Computed values

Cu2ZnSiS3Se (Cm)
functional: PBEsol
hole effective mass (harmonic mean over directions): 0.450 m_e
GH: 35.38 GPa
aggregate Young's modulus Y (VRH): 93.45 GPa
Voigt-Reuss-Hill Poisson ratio ν_VRH: 0.321
polycrystalline longitudinal sound velocity: 5.462 km/s

RbAg2RhF6 (R-3), +0.8% biaxial strain in the (11-20) plane
functional: r2SCAN
min. optical phonon freq. at Γ (imag. as negative): 60.77 cm^-1
mean high-frequency relative permittivity: 2.820
orientationally averaged refractive index in the long-wavelength limit: 1.679

KGaBr3 (No. 12)
functional: r2SCAN
conduction-band effective mass: 0.79 m_e

Nb3Ru4Al (No. 65)
functional: PBEsol
incompressibility: 248 GPa

ZrCu3NiGa (No. 160)
functional: LDA
remark: doubtful: it includes the strain energy of another functional's geometry
formation energy from the elements: -0.28 eV/atom

Ca4ZnO5 (No. 79)
functional: HISS
remark: doubtful
hole effective mass (harmonic mean over directions): 2.244 m_e

ZrV3N4 (No. 139)
functional: LDA
remark: doubtful: it includes the strain energy of another functional's geometry
formation energy from the elements: -1.47 eV/atom

rock-salt AlSb (Fm-3m)
functional: HSE06
average DOS within approximately ±0.4 eV of the Fermi level: 0.433 states/eV per atom
maximum zone-centre phonon frequency ω_max of the modelled cell: 210.9 cm^-1

SnGeSeTe (No. 99)
functional: SOGGA11
GH: 28.48 GPa
aggregate Young's modulus Y (VRH): 72.46 GPa
second-order elastic constant C11: 113.3 GPa
second-order elastic constant C12: 77.09 GPa
second-order elastic constant C13: -2.54 GPa
second-order elastic constant C33: 118.8 GPa

CsCaLaBr6 (No. 149)
functional: PET-MAD-S 1.6 (machine-learned potential)
formation energy from the elements: -2.36 eV/atom

LiScSeTe (No. 156)
functional: PET-MAD-S 1.6 (machine-learned potential)
GH: 13.28 GPa
aggregate Young's modulus Y (VRH): 35.74 GPa
second-order elastic constant C11: 79.64 GPa
second-order elastic constant C12: 22.58 GPa
second-order elastic constant C13: 21.42 GPa
second-order elastic constant C33: 60.89 GPa

SrRhSi (No. 129)
functional: r2SCAN
formation energy from the elements: -0.85 eV/atom

SiGeN2O (P1)
functional: PBEsol
maximum zone-centre phonon frequency ω_max of the modelled cell: 934.8 cm^-1
excess enthalpy over a mechanical mixture of Cc Ge2N2O and Cc Si2N2O: -0.135 meV per atom

Mo2ReSSe5 (No. 8)
functional: r2SCAN+D3(BJ)
average DOS within approximately ±0.2 eV of the Fermi level: 0.512 states/eV per atom

InGaAl2Sb4 (No. 111)
functional: r2SCAN
formation energy from the elements: -0.24 eV/atom

Ca3Nb2O8 (C2/m)
functional: HSE06
formation energy from the elements: -2.96 eV/atom

In2Ga2SeS3 (No. 6)
functional: r2SCAN
mean S NN distance: 2.294 Å
mean Se NN distance: 2.311 Å

BaCaGa4O8 (No. 44), at 20 GPa
functional: PBEsol
low-frequency dielectric constant: 9.6

CaRh3GaGe (No. 187)
functional: r2SCAN
a: 5.653 Å
lattice parameter c: 3.707 Å
density: 7.951 g/cc
⟨dNN⟩: 2.599 Å

NbTiMo4 (No. 156)
functional: PBEsol
incompressibility: 234 GPa

Ta2IrAl3 (No. 194)
functional: HSE06
atomic volume: 15.2 Å3/atom

K2TiTeO6 (No. 225)
functional: HSE06
calculated direct gap Eg,dir: 3.118 eV
median of the optical transition energies: 9.383 eV

BaPtSn2Si (I4mm)
functional: r2SCAN
density: 8.128 g/cc
⟨dNN⟩: 2.732 Å
a: 4.764 Å
lattice parameter c: 10.77 Å
mean Sn NN distance: 2.725 Å
mean Si NN distance: 2.360 Å

NbCu3 (No. 123)
functional: PBEsol
room-temperature resistivity: 12.9 micro-ohm cm

Ba2Cu2STeSe (Cm), +1% biaxial strain in the (001) plane
functional: HSE06
a: 12.79 Å
lattice constant b: 4.340 Å
lattice parameter c: 7.917 Å
density: 5.712 g/cc
⟨dNN⟩: 2.639 Å
shortest Ba nearest-neighbour distance: 3.010 Å

CaMn2As2 (No. 164)
functional: MS-B86bl
remark: not the ground state
average DOS within approximately ±0.2 eV of the Fermi level: 0.388 states/eV per atom
spin polarization P close to the Fermi level: -40.41 %
maximum local spin moment: 4.301 μ_B

MgLaNi2As2 (No. 164)
functional: r2SCAN+rVV10
formation energy from the elements: -0.88 eV/atom

α-ThSi2-type LaGe2 (I41/amd)
functional: HSEsol
min. optical phonon freq. at Γ (imag. as negative): 67.29 cm^-1

MnFe2Si (Fm-3m), -0.8% biaxial strain in the (110) plane
functional: WC
calculated energy gap: 0.00 eV

Ti3N4 (No. 12)
functional: LDA
GH: 149.1 GPa
aggregate Young's modulus Y (VRH): 370.5 GPa
Voigt-Reuss-Hill Poisson ratio ν_VRH: 0.242
polycrystalline longitudinal sound velocity: 9.733 km/s
S-wave velocity of the polycrystalline material: 5.676 km/s

TaMnRu2 (P4/mmm)
functional: HSE06
average DOS within approximately ±0.4 eV of the Fermi level: 0.358 states/eV per atom
spin polarization P close to the Fermi level: 63.46 %
maximum local spin moment: 4.135 μ_B

In3AlSe6 (No. 8)
functional: LDA
calculated energy gap: 0.26 eV